First-principles data

| Crystal | Case | Method | Remark | Thermochemical onset at 0 K [eV] |
|---|---|---|---|---|
| gas-phase dissociative ionization e⁻ + AlCl2(OtBu) → AlCl(OtBu)⁺ (rearranged) + Cl + 2 e⁻ | - | PBE0-D3(BJ)//ωB97X-D3(BJ) | not checked against measurements | 11.89 |
| gas-phase dissociative ionization e⁻ + ZrCpCl2 → ZrCl2⁺ + Cp + 2 e⁻ | - | PBE0-D3(BJ)//ωB97X-D3(BJ) | not checked against measurements | 11.93 |
| the gas-phase dissociative ionization e⁻ + Nb(NtBu)F3 → NbF3⁺ + NtBu + 2 e⁻ | - | B2GP-PLYP-D3(BJ)//ωB97X-D3(BJ) | not checked against measurements | 14.31 |
| ionizing electron–TeH(SH) collision producing TeH + SH⁺ + 2e in the gas phase | - | r2SCAN-D4//ωB97X-D3(BJ) | not checked against measurements | 12.46 |
| reaction FeOCl(g) + e⁻ → FeO⁺(g) + Cl⁻(g) + e⁻ | - | r2SCAN-D4//ωB97X-D3(BJ) | not checked against measurements; a ground state's spin is unsure | 9.16 |
| the gas-phase dissociative electron attachment e⁻ + GeMe(vinyl) → GeMe⁻ + C2H3 | - | PBE0-D3(BJ)//ωB97X-D3(BJ) | not checked against measurements | 2.27 |
| gas-phase dissociative ionization e⁻ + BMe2(OEt) → BMe2 + OEt⁺ (rearranged) + 2 e⁻ | - | CCSD(T)//ωB97X-D3(BJ) | not checked against measurements | 12.21 |
| the gas-phase dissociative ionization e⁻ + Rh(MeCp)(C4H6) → Rh(MeCp) + 1,3-C4H6⁺ + 2 e⁻ | ligand: butadiene | ωB97M-V//ωB97X-D3(BJ) | not checked against measurements | 11.89 |
| the gas-phase dissociative ionization e⁻ + SnMe3(SiMe3) → SnMe3⁺ + SiMe3 + 2 e⁻ | - | ωB97M-V//ωB97X-D3(BJ) | not checked against measurements | 9.28 |
| NH$_{2}$⁻ formation from gaseous MgH(NH$_{2}$) by electron-induced ion-pair dissociation, leaving MgH⁺ | - | r2SCAN-D4//ωB97X-D3(BJ) | not checked against measurements | 9.93 |
| the gas-phase dissociative electron attachment e⁻ + AsCl2(NEt2) → AsCl(NEt2) + Cl⁻ | - | PBE0-D3(BJ)//ωB97X-D3(BJ) | not checked against measurements | -0.22 |
| gas-phase dissociative electron attachment e⁻ + SbH2(OEt) → SbH2 + OEt⁻ | - | CCSD(T)//ωB97X-D3(BJ) | not checked against measurements | 1.15 |
| gas-phase ion-pair formation e⁻ + Ru(CNMe) → Ru⁺ + CNMe⁻ (as loosely held pieces) + e⁻ | CNMe: methyl isocyanide | B2GP-PLYP-D3(BJ)//ωB97X-D3(BJ) | not checked against measurements; an atom's spin-orbit lowering may be too small | 9.32 |
| gas-phase dissociative electron attachment e⁻ + W(OMe)2 → W(OMe) + OCH3⁻ | - | PBE0-D3(BJ)//ωB97X-D3(BJ) | not checked against measurements; a ground state's spin is unsure | 3.67 |
| gas-phase dissociative electron attachment e⁻ + TiF4(NCMe) → TiF4⁻ + MeCN | NCMe: acetonitrile | ωB97M-V//ωB97X-D3(BJ) | not checked against measurements | -1.24 |
| reaction TeO$_{2}$Br$_{2}$(g) + e⁻ → TeO$_{2}$Br(g) + Br⁻(g) | - | PBE0-D3(BJ)//ωB97X-D3(BJ) | not checked against measurements | -1.57 |